Computed values

When interstitial O near the interface of amorphous HfO2 on amorphous In2O3 (5.0 Å into the amorphous In2O3 from interface 2, bonded to 2 In + 1 O at charge +2, bonded to 3 In at charge -2) is calculated with TASK (remark: one site in one model; the glass itself may hold the carrier; includes a wider rearrangement of the stack; the defect moves or rebonds away from this site; not converged with the cell's size; its depth differs with its charge; the same calculation in HSE06 missed its lab check), the transition level above valence band of amorphous In2O3 (+2/0) is 0.63 eV.